Simulation summary

formula  symmetry  theory  elastic constant C44 [GPa]  Poisson's ratio (Hill average)  longitudinal speed of sound in a polycrystal [km/s]  transverse speed of sound in a polycrystal [km/s]  elastic Debye temperature [K]
Ag5Al3  P3m1  r2SCAN  31.53  0.352  4.354  2.078  272.1
tetragonal Li2TlGaSe4  I-42m  PET-MAD-S 1.6 (machine-learned potential)  20.66  0.292  3.487  1.888  214.5
rhombohedral Pb3SnSe2Te2  R3m  PET-MAD-S 1.6 (machine-learned potential)  35.32  0.285  3.075  1.687  176.8
Ca6SnSiO2  P4/mmm  PBEsol  53.04  0.177  6.296  3.943  468.2